Task: estimate the r²SCAN result for a (221)-oriented surface of ScVRu2 in P4/mmm.
Answer: surface energy 2.40 J/m2

Task: estimate the r2SCAN+rVV10 result for Ba3As2Se6 in R3c.
Answer: density 5.04 g/cm³, energy above competing phases 28 meV/atom and cohesive energy 4.04 eV/atom